First-principles data

| crystal | case | functional | remark | decadic logarithm of the maximum rate coefficient in s⁻¹ at 300 °C in 100 Pa of N2 |
|---|---|---|---|---|
| gas-phase reaction SiCl3OCH(CH2N(CH3)2)(CH3) → SiCl3OCH(CH2NCH3)(CH3) + CH3 | - | a collision-limit estimate on CCSD(T)//PBE0-D3(BJ) with Lindemann falloff | not checked against measurements | -10.4 |
| the gas-phase reaction CH3F → CH3 + F | - | a collision-limit estimate on ωB97M(2)//PBE0-D3(BJ) with Lindemann falloff | not checked against measurements | -28.2 |
| gas-phase reaction CH3CCN(CH3)CH3 → CH3CCNCH3 + CH3 | - | a collision-limit estimate on ωB97M-V//PBE0-D3(BJ) with Lindemann falloff | not checked against measurements | -5.8 |
| gas-phase reaction NO → N + O | - | a collision-limit estimate on ωB97M(2)//PBE0-D3(BJ) with Lindemann falloff | not checked against measurements | -49.7 |
| gas-phase reaction AlH2(N(CH3)2) → AlH2(CH3NCH2) + H | - | a collision-limit estimate on r2SCAN-D4//PBE0-D3(BJ) with Lindemann falloff | not checked against measurements | -15.0 |
| gas-phase reaction CH3CH2CH3 → CH3CHCH3 + H | - | a collision-limit estimate on PBE0-D3(BJ) with Lindemann falloff | not checked against measurements | -18.1 |
| gas-phase reaction BHBr2 → BHBr + Br | - | a collision-limit estimate on r2SCAN-D4//PBE0-D3(BJ) with Lindemann falloff | not checked against measurements | -25.5 |
| the gas-phase reaction CH3CH2NHCH3 → CH3CH2NH + CH3 | - | a collision-limit estimate on ωB97M-V//PBE0-D3(BJ) with Lindemann falloff | not checked against measurements | -12.3 |
| gas-phase reaction WOBr2 → WOBr + Br | - | a collision-limit estimate on CCSD(T)//PBE0-D3(BJ) with Lindemann falloff | not checked against measurements; a ground state's spin is unsure | -21.5 |
| the gas-phase reaction Al(CH2CHCH2)(N(CH3)2)2 → Al(N(CH3)2)2 + CH2CHCH2 | - | a collision-limit estimate on CCSD(T)//PBE0-D3(BJ) with Lindemann falloff | not checked against measurements; the program warned about an electronic state | -7.0 |
| the gas-phase reaction CH3CH2CHCH2 → CH2CHCH2 + CH3 | - | a collision-limit estimate on ωB97M-V//PBE0-D3(BJ) with Lindemann falloff | not checked against measurements | -10.2 |
| gas-phase reaction Rh(CH2CHCH2)3 → Rh(CH2CHCH2)2 + CH2CHCH2 | - | a collision-limit estimate on CCSD(T)//PBE0-D3(BJ) with Lindemann falloff | not checked against measurements; the program warned about an electronic state | -2.3 |
| gas-phase reaction Ni(acac)2 → Ni(CH3C(O)CHCO)(acac) + CH3 | acac: acetylacetonate | a collision-limit estimate on PBE0-D3(BJ) with Lindemann falloff | not checked against measurements; a ground state's spin is unsure | -8.1 |
| gas-phase reaction CH2NH → CH2N + H | - | a collision-limit estimate on CCSD(T)//PBE0-D3(BJ) with Lindemann falloff | not checked against measurements | -20.5 |
| the gas-phase reaction CH3CH2CH2N(CH3)CH3 → CH3N(CH2)CH3 + C2H5 | - | a collision-limit estimate on PBE0-D3(BJ) with Lindemann falloff | not checked against measurements | -8.3 |
| gas-phase reaction AlBrCl2 → AlBrCl + Cl | - | a collision-limit estimate on ωB97M(2)//PBE0-D3(BJ) with Lindemann falloff | not checked against measurements | -29.4 |
| gas-phase reaction Al(hfac)Cl2 → Al(CF3C(O)CHCO)Cl2 + CF3 | hfac: hexafluoroacetylacetonate | a collision-limit estimate on PBE0-D3(BJ) with Lindemann falloff | not checked against measurements | -14.0 |
| gas-phase reaction Co(acac)2 → Co(acac)(CH3) + CH3C(O)CHCO | acac: acetylacetonate | transition-state theory on ωB97M(2)//PBE0-D3(BJ) with Lindemann falloff | the same calculation in ωB97M-V missed its lab check on main-group rates; the saddle lies below the separated products; a bond opens before this saddle, over an unknown barrier | -8.0 |
| gas-phase reaction Cu(dmap)2 → Cu(dmap) + dmap | dmap: 1-dimethylamino-2-propoxide | a collision-limit estimate on PBE0-D3(BJ) with Lindemann falloff | not checked against measurements | -10.2 |
| gas-phase reaction Mo(C6H6)(CO)3 → Mo(C6H6)(CO)2 + CO | - | a collision-limit estimate on CCSD(T)//PBE0-D3(BJ) with Lindemann falloff | not checked against measurements | -0.7 |
| gas-phase reaction CH2CHCCH → CH2CCCH + H | - | a collision-limit estimate on r2SCAN-D4//PBE0-D3(BJ) with Lindemann falloff | not checked against measurements | -17.4 |
| gas-phase reaction SiH3I → SiH3 + I | - | a collision-limit estimate on r2SCAN-D4//PBE0-D3(BJ) with Lindemann falloff | not checked against measurements | -13.3 |
| gas-phase reaction Al(iPr-amd)I2 → Al(CH3)I2 + CH3CH(CH3)NCNCH(CH3)CH3 | iPr-amd: N,N'-diisopropylacetamidinate | transition-state theory on PBE0-D3(BJ) with Lindemann falloff | the same calculation in ωB97M-V missed its lab check on main-group rates; the saddle lies below the separated products; a bond opens before this saddle, over an unknown barrier | -9.4 |
| gas-phase reaction AlH2(iPr-amd) → AlH(iPr-amd) + H | iPr-amd: N,N'-diisopropylacetamidinate | a collision-limit estimate on PBE0-D3(BJ) with Lindemann falloff | not checked against measurements | -14.9 |
| gas-phase reaction CH3NNH → CH3 + NHN | - | a collision-limit estimate on PBE0-D3(BJ) with Lindemann falloff | not checked against measurements | -5.2 |
| gas-phase reaction WBr5 → WBr4 + Br | - | a collision-limit estimate on ωB97M-V//PBE0-D3(BJ) with Lindemann falloff | not checked against measurements; spin-orbit coupling is treated only roughly | 0.2 |
| gas-phase reaction TiCpCl3 → TiCl3 + Cp | - | a collision-limit estimate on CCSD(T)//PBE0-D3(BJ) with Lindemann falloff | not checked against measurements | -10.5 |
| the gas-phase reaction Si(CH3)3(OC(CH3)(CHC(CH3)(O))) → Si(CH3)3(OC(CH2)(CHC(CH3)(O))) + H | - | a collision-limit estimate on ωB97M-V//PBE0-D3(BJ) with Lindemann falloff | not checked against measurements | -17.0 |
| the gas-phase reaction CoF2 → CoF + F | - | a collision-limit estimate on ωB97M(2)//PBE0-D3(BJ) with Lindemann falloff | not checked against measurements | -35.5 |
| gas-phase reaction Al(N(CH3)2)2(CH3) → Al(N(CH3)2)2 + CH3 | - | a collision-limit estimate on PBE0-D3(BJ) with Lindemann falloff | not checked against measurements | -13.0 |
| gas-phase reaction Al(dmap)Cl2 → AlCl2 + dmap | dmap: 1-dimethylamino-2-propoxide | a collision-limit estimate on r2SCAN-D4//PBE0-D3(BJ) with Lindemann falloff | not checked against measurements | -29.2 |
| the gas-phase reaction Ru(dmbd)(CO)3 → Ru(CO)3 + dmbd | dmbd: 2,3-dimethylbutadiene | a collision-limit estimate on CCSD(T)//PBE0-D3(BJ) with Lindemann falloff | not checked against measurements | -5.9 |